formula  space group  system  theory  lowest optical phonon frequency at Γ (imaginary shown as negative) [1/cm]
hexagonal Ga2S3  P61  +2% biaxial strain in the (11-20) plane  r2SCAN  43.48
Ga5NAs4  I-4  -  GFN1-xTB (tight binding)  74.65
B8 BaO  -  +1% biaxial strain in the (10-10) plane  rigid-ion Morse (force field)  82.24
PtNi4Hf  F-43m  -  SevenNet-l3i5 (machine-learned potential)  87.26